Computed values

Ca4Bi2Sb (I-42d), neutral Sb-on-Bi antisite, 28-atom cell by HSE06 => density of electronic states g(E) within roughly 0.4 eV on either side of the Fermi level 0.509 states/eV per atom
Zr3NbC2N2 (P-6m2), (11-20) surface, 4.8 Å film by r2SCAN => avg. NN distance r_NN 2.106 Å, slab thickness between the outermost nuclei 3.107 Å, separation of the closest pair of atoms 2.039 Å